Computed values

crystal & case & theory & remark & IR intensity per cell summed over both in-plane directions [km/mol] \\
\hline
otherwise H-covered Si(110) & band of the bend of SiH bonded to three Si (2 modes per cell) at the reacting site after the step SiH3* → SiH* + H2(g) (at two bonded surface atoms (Si-SiH3 and Si-H)), 1.3 nm² cell & PBEsol & not checked against measurements; the product may have lower forms; rough, from few k-points & 310 \\